Calculated properties

Formula	System	Functional	Remark	Gibbs energy of the reactant complex relative to the separated reactants (25 °C) [kJ/mol]	Gibbs energy of the first transition state relative to the separated reactants (Si-F forms, 25 °C) [kJ/mol]	Gibbs energy of the intermediate relative to the separated reactants (adduct, 25 °C) [kJ/mol]	Gibbs energy of the product complex relative to the separated reactants (25 °C) [kJ/mol]
aqueous-phase reaction of F⁻ with SiH(SiH3)2-SiH3 (Si cluster model) that breaks the Si-Si bond	no further explicit waters, etchant at 1 mol/L, associative path	DLPNO-CCSD(T)/CBS//B3LYP-D4 plus ωB97M-V/SMD solvation	this method missed its lab check; with so few waters the separated reactants lie too high, so the etchant seems too reactive	4.7	7.4	-18.3	30.5